Simulation summary

| formula | space group | case | functional | remark | isotropic hyperfine parameter a for ²⁷Al [MHz] | b(²⁷Al) = (A∥ − A_iso)/2 [MHz] |
|---|---|---|---|---|---|---|
| wurtzite aluminum nitride | P6₃mc, no. 186 | Va_Al-Si_Al pair, charge -1, spin 1/2, about C1 symmetry, nucleus: Al with 4 N at 1.87 to 1.90 Å, 1.87 Å from the atom with the most spin, the higher in isotropic coupling's size of 2 such | PBEsol on HSE06 geometries | the isotropic part lacks core polarization | -21.4 | 0.71 |
| theta-alumina | - | Va_Al-N_O pair, charge +3, spin 1/2, on the Al site with 4 O at a mean 1.77 Å and the O site with 3 Al at a mean 1.83 Å, about Cs symmetry, nucleus: Al with 4 O at 1.74 to 1.89 Å, 2.86 Å from the atom with the most spin, mean of 2 alike | DD-PBE0 on HSE06 geometries | the isotropic part lacks core polarization | -2.34 | 0.84 |